Crystal, Symmetry, Theory, Remark, Result
AgLaO₂, "R3̄m, No. 166", DFT-HSE06, -, computed E_g^dir 4.27 eV; computed electronic band gap E_g with SOC included 4.13 eV
BaFe₂Nb₂O₂₄P₆, "P2₁/c, No. 14", DFT-HSE06, -, computed E_g^dir 4.05 eV
F₈Sb₂Sn, "C2/m, No. 12", DFT-HSE06, -, computed E_g^dir 4.43 eV; computed electronic band gap E_g with SOC included 4.38 eV; computed minimum vertical band gap in the presence of SOC 4.38 eV
NaAgRhF6, P42nm, DFT-HSE06, -, computed E_g^dir 0.84 eV
C12H20Cl2PtS2, P21/c, r²SCAN+rVV10, -, computed E_g^dir 2.99 eV; computed electronic band gap E_g with SOC included 2.85 eV
ordered Ba₀.₂₅Sr₀.₅Ca₀.₂₅Te, "P2/m, No. 10", DFT-HSE06, -, computed E_g^dir 2.33 eV; computed electronic band gap E_g with SOC included 2.03 eV; computed minimum vertical band gap in the presence of SOC 2.03 eV
KPuO2(CO3), P63/mmc, DFT-HSE06, -, computed E_g^dir 4.61 eV
CuF₆HgRb₂, "I4/mmm, No. 139", DFT-HSE06, -, computed E_g^dir 3.66 eV; computed electronic band gap E_g with SOC included 3.60 eV
Br₈Ce₃Na₂, "P1, No. 1", r²SCAN+U, -, computed E_g^dir 0.40 eV
ClFIPu, "R3m, No. 160", DFT-HSE06, -, computed E_g^dir 2.73 eV
Li4TeO5, P-1, GW (G₀W₀@r²SCAN), -, computed E_g^dir 6.30 eV; Z_VBM 0.79; Z_CBM 0.83; computed electronic band gap E_g with SOC included 6.12 eV; computed minimum vertical band gap in the presence of SOC 6.30 eV
Ho2Zn(SO4)2(TeO3)2, P-1, DFT-HSE06, 4f levels left out, computed E_g^dir 5.96 eV; computed electronic band gap E_g with SOC included 5.79 eV; computed minimum vertical band gap in the presence of SOC 5.91 eV
Cs₂F₁₂LiTi₃, "R3̄m, No. 166", DFT-HSE06, -, computed E_g^dir 3.30 eV
C₆H₆AgLiN₄, "P2₁/c, No. 14", DFT-HSE06, -, computed E_g^dir 4.56 eV; computed electronic band gap E_g with SOC included 4.52 eV
Ba₂CuF₂O₂, "I4/mmm, No. 139", DFT-HSE06, -, computed E_g^dir 2.92 eV
BrHfI₅Rb₂, "I4mm, No. 107", DFT-HSE06, -, computed E_g^dir 2.92 eV; computed electronic band gap E_g with SOC included 2.63 eV; computed minimum vertical band gap in the presence of SOC 2.63 eV
AgCu₂F₈Sr, "I4̄, No. 82", r²SCAN+U, -, computed E_g^dir 0.60 eV
Br₄CoMg, "C2/m, No. 12", r²SCAN+U+rVV10, -, computed E_g^dir 2.78 eV
AgAsK₂, "Cmcm, No. 63", r²SCAN+rVV10, -, computed E_g^dir 1.58 eV
B₂K₂O₆Zr, "R3̄m, No. 166", DFT-HSE06, -, computed E_g^dir 5.30 eV; computed electronic band gap E_g with SOC included 5.30 eV
GeNaS₂, "P2/m, No. 10", DFT-HSE06, -, computed E_g^dir 2.02 eV; computed electronic band gap E_g with SOC included 2.02 eV
F₆MgRh, "P312, No. 149", DFT-HSE06, -, computed E_g^dir 2.29 eV
ordered Na₀.₅Li₀.₅TbSe₂, "Imma, No. 74", DFT-r2SCAN, 4f levels left out, computed E_g^dir 1.99 eV
FNSi, "Pmn2₁, No. 31", DFT-HSE06, -, computed E_g^dir 6.86 eV; computed electronic band gap E_g with SOC included 6.86 eV